1. rhombohedral CaMg2Au4In (R-3m, rhombohedral): r2SCAN average interband ε₂ between 800 and 2500 nm 46
2. tetragonal Sr8Ag (I4/mmm, tetragonal): r2SCAN average QTAIM atomic volume of Sr 46.8 Å³, average QTAIM atomic volume of Ag 64.9 Å³